First-principles data

r²SCAN+rVV10 predicts that the band of the umbrella of CH3 bonded to Si (2 modes per cell) at the reacting site after the step O-H* + SiMe3(NMe2) → O-SiMe2(NMe2)* + CH4 on amorphous SiO₂ surface with 4.1 OH groups per nm² (lateral cell size 1.5 nm²) (remark: such values missed their lab check in r2SCAN+rVV10; one small patch, and a learned potential made the glass; noisy force constants; the product may have lower forms) has a harmonic wavenumber (intensity-weighted mean) of 1285 cm-1 and a harmonic wavenumber with D in place of H of 1019 cm-1.